DFT results

GGA-PBEsol run on CdCu2K2MnS4 in P-4m2, No. 115, superlattice with a 1 + 1 repeat finished: density ρ = 4.037 g cm⁻³, average nearest-neighbour interatomic distance = 2.629 Å, unit-cell edge length a = 3.943 Å, lattice parameter c = 13.25 Å, mean bond length at the Mn site for 4-fold coordination = 2.396 Å, mean bond length at the Cd site for 4-fold coordination = 2.509 Å
SevenNet-0 (machine-learned potential) run on AlNbRu2 in P4/mmm, No. 123 finished: formation energy = -0.61 eV/atom
revPBE run on SSeV, freestanding sheet, double layer, interlayer rotation 180°, Se at the V top site (remark: doubtful) finished: electron work function = 5.35 eV
GGA-PBEsol run on NiPdTe4 in P2/m, No. 10 finished: unit-cell edge length a = 5.089 Å, unit-cell edge length b = 3.936 Å, lattice parameter c = 6.877 Å, density ρ = 8.143 g cm⁻³, average nearest-neighbour interatomic distance = 2.604 Å, interaxial angle β in the conventional cell = 90.28 deg
HSE06@PBE run on GaTe, freestanding sheet, bilayer, 180° twist, Te above a hollow site finished: calculated direct band gap = 1.808 eV
GGA-PBEsol run on Cd3HgSe2Te2 in P3m1 finished: V/N = 31.3 Å³/atom
PET-OMAD-S+D3(BJ) (machine-learned potential) run on PtSe2, freestanding sheet, 2L, θ = 0°, Se aligned over a deeper Se atom finished: interlayer binding energy of the bilayer = 0.931 J/m²
GGA-PBE run on Cl6CsRbSn in F-43m, No. 216, superlattice with a 1 + 1 repeat (remark: doubtful) finished: directionally averaged hole effective mass (harmonic mean) = 1.954 mₑ
GGA-PBE run on chalcopyrite CuAlSe2 in I-42d finished: conduction-band effective mass = 0.11 mₑ
GGA-PBEsol run on As2Nb2P2TaV in Pmm2, No. 25, superlattice with a 1 + 1 repeat finished: density ρ = 8.321 g cm⁻³, average nearest-neighbour interatomic distance = 2.494 Å, unit-cell edge length a = 3.309 Å, unit-cell edge length b = 3.366 Å, lattice parameter c = 11.28 Å, mean bond length at the Ta site for 6-fold coordination = 2.551 Å
rev-vdW-DF2 run on HfSSe in C2/m, No. 12 finished: formation energy = -1.53 eV/atom
optB88-vdW run on AsIn4N2Sb in Pmm2, No. 25, superlattice with a 2 + 2 repeat finished: density of states N(E) averaged over approximately E_F ± 0.4 eV = 0.302 states/eV per atom
r2SCAN meta-GGA run on ordered Zr2CSe0.5S0.5 in P-3m1, No. 164, superlattice with a 2 + 2 repeat finished: calculated bandgap energy = 0.00 eV
vdW-DF run on MoSeTe, sheet, two layers, parallel, Te over Mo finished: interlayer binding energy of the bilayer = 0.260 J/m²
PBE+D3(BJ) run on HfZrSSeTe2 in P3m1, 2 + 2 superlattice finished: V/N = 25.9 Å³/atom
HSE06@PBE run on Bi2S3, freestanding sheet, 2L, parallel orientation, S eclipsing S finished: CBM depth below vacuum = 5.09 eV
PET-OMAD-S+D3(BJ) (machine-learned potential) run on SSeSn, freestanding sheet, bilayer, parallel stacking, S over Se finished: interlayer binding energy of the bilayer = 0.312 J/m²
DFT-LDA run on CdZn3S2Te2 in P3m1 finished: density ρ = 5.443 g cm⁻³, average nearest-neighbour interatomic distance = 2.428 Å, unit-cell edge length a = 4.038 Å, lattice parameter c = 13.56 Å, mean bond length at the S site for 4-fold coordination = 2.402 Å
rev-vdW-DF2 run on BrClPd in R3m, No. 160, superlattice with a 1 + 1 repeat finished: formation energy = -0.37 eV/atom
GGA-PBE run on GeSb2Te4, freestanding sheet, 2L, θ = 180°, Te aligned over a deeper Te atom (remark: doubtful) finished: electron work function = 3.83 eV
GGA-PBEsol run on ZnCdSeTe in P-4m2, 4 + 4 superlattice finished: density ρ = 5.733 g cm⁻³, average nearest-neighbour interatomic distance = 2.588 Å, unit-cell edge length a = 4.277 Å, lattice parameter c = 24.35 Å, mean bond length at the Cd site for 4-fold coordination = 2.699 Å, mean bond length at the Zn site for 4-fold coordination = 2.557 Å
LAK run on ordered Hf0.5Ti0.5TaN2 in P2/m, No. 10 finished: density of states N(E) averaged over approximately E_F ± 0.4 eV = 0.388 states/eV per atom
GGA-PBE run on ordered Mg0.5Zn0.5S0.5Se0.5 in Pm, No. 6, superlattice with a 1 + 1 repeat finished: mean bond length at the Zn site for 4-fold coordination = 2.449 Å, mean bond length at the Mg site for 4-fold coordination = 2.502 Å
HSE06 hybrid DFT run on ordered Sn0.5Ge0.5S0.5Se0.5 in Pm, No. 6 finished: calculated bandgap energy = 0.98 eV
r²SCANh run on ScInGa2O6 in R3, 1 + 1 superlattice finished: calculated bandgap energy = 4.35 eV
GGA-PBEsol run on HfO4Si in Cmmm, No. 65 finished: conduction-band effective mass = 0.52 mₑ
GGA-PBE run on FeMo in P4/mmm, 3 + 3 superlattice finished: directionally averaged resistivity–mean free path product = 9.101 10⁻¹⁶ Ω m², ab-plane ρ × λ = 9.070 10⁻¹⁶ Ω m², ρλ along the c-axis = 9.165 10⁻¹⁶ Ω m²
r2SCAN meta-GGA run on ILuPTl, freestanding sheet, double layer, interlayer rotation 180°, Tl at the Lu top site (remark: doubtful) finished: IP = 5.56 eV
HSE06@PBE run on MoSe2, freestanding sheet, bilayer, parallel stacking, Se over Mo (remark: doubtful) finished: CBM depth below vacuum = 3.63 eV
PET-OMAD-S (machine-learned potential) run on ordered Zr0.5Ti0.5 in P-3m1, No. 164, superlattice with a 2 + 2 repeat finished: V/N = 19.6 Å³/atom
PET-OMat-S (machine-learned potential) run on NbW2CrAs2 in P4mm finished: V/N = 15.8 Å³/atom
GGA-PBE run on GeScSiV in Pm, No. 6, superlattice with a 1 + 1 repeat finished: density ρ = 5.064 g cm⁻³, average nearest-neighbour interatomic distance = 2.538 Å, unit-cell edge length a = 5.135 Å, unit-cell edge length b = 3.676 Å, lattice parameter c = 6.831 Å, interaxial angle β in the conventional cell = 90.08 deg